{"compound": "BaSr2As2", "space_group": "P-3m1", "method": "r²SCAN+rVV10", "vibrational free energy at 50 K [meV atom⁻¹]": 19, "vibrational free energy at 100 K [meV atom⁻¹]": 11, "vibrational free energy at 200 K [meV atom⁻¹]": -17, "vibrational free energy at 298 K [meV atom⁻¹]": -57, "vibrational free energy at 600 K [meV atom⁻¹]": -226, "vibrational free energy at 1000 K [meV atom⁻¹]": -509}